Simulation summary

Within PET-OMAD-S (machine-learned potential), YScAl2As4 (R-3m) is found to have an E_form of -0.81 eV atom⁻¹.
AuScSn2O6 (Pmm2) (P = 2.5 GPa) was studied in PBEsol, where its unit cell dimension a equals 3.963 Å, its unit-cell parameter b equals 8.372 Å, its unit-cell edge length c equals 3.961 Å, its density equals 7.269 g/cm³, its mean nearest-neighbour distance equals 2.027 Å and its shortest center-to-vertex distance in the Au coordination polyhedron equals 2.091 Å.
Within PBE, SnSi5Ge6 (P3m1) is found to have an average volume per atom of 23.1 Å^3/atom.
Within vdW-DF, Rb2PtH6 (Fm-3m) is found to have a bulk modulus K of 14 GPa.
Within LAK, ordered Hf0.5Ti0.5O2 (C2/m) is found to have a calculated band-gap energy of 3.79 eV. In the lab, Hf0.5Ti0.5O2 (orthorhombic, Pbcn) shows an optical gap of 3.42 eV (film, annealed, indirect allowed transition, XPS Hf:Ti 0.38:0.62, optical absorption).
A sheet of SnPt2S2Te3Se (-2.4% uniaxial strain along a shortest lattice vector) was studied in vdW-DF-cx, where its me* equals 0.81 m₀.
Cu2HgPbTe4 (I-42m) was studied in revPBE+D3(BJ), where its density of states N(E) averaged over approximately EF ± 0.2 eV equals 0.269 states/eV per atom.
SrTi2Mn2O9 (Pmmn) was studied in r²SCAN, where its total magnetic moment per atom equals 0.43 μB per atom.